Computed values

When the initial uptake of HfCl4 after the inhibitor hexafluoroacetylacetone (enol) (100 Pa; a full layer wherever it stays) on bare W(110) surface versus an amorphous Si3N4 surface with 4.3 NH2 per nm² and 4.3 NH per nm² (P_prec = 10 Pa) is calculated with transition-state theory on r2SCAN+rVV10 (no better than guessing on published processes) (remark: this method missed its lab check on sticking probabilities; first steps on ideal surfaces, not a film's selectivity; one patch of a glass that a learned potential made; the limits are for a further step that takes 1 s or no time; the slab has a lower form; this approach missed its lab check on selectivity; uptake on W(110) is rough), the lower bound on the uptake rate on W(110) relative to that on Si3N4 at 250 °C, as log10 is 11.0, the lower bound on the uptake rate on W(110) relative to that on Si3N4 at 350 °C, as log10 is 7.2, the upper end of the range of log10(rate on W(110) / rate on Si3N4) for uptake at 250 °C is 13.5 and the upper end of the range of log10(rate on W(110) / rate on Si3N4) for uptake at 350 °C is 12.2.